Computed values

C14H8Se2 (P21/c) was studied in r²SCAN+D3(BJ), where its computed lowest direct band-gap energy E_dir equals 2.549 eV. W8Pt (I4/mmm, No. 139) (pressurized to 16 GPa) was studied in GGA-PBEsol, where its cell volume per atom equals 15.0 A^3/atom. Within GGA-PBEsol, YIn2AlN4 (P4/mmm, No. 123) (remark: doubtful: the gap is so narrow that the bands may be inverted) is found to have a hole effective mass mh* harmonically averaged over directions of 0.438 m_e. Within PET-OMat-S (machine-learned potential), Be3Zn3S4Te2 (P3m1, No. 156) is found to have a single-crystal elastic constant C44 of 29.92 GPa, a Poisson's ratio (Hill) of 0.265, an aggregate compressional wave velocity VP of 5.183 km s⁻¹, a transverse sound velocity vt of the polycrystalline aggregate of 2.929 km s⁻¹ and a Debye temperature ΘD from the average sound velocity of 356.9 K.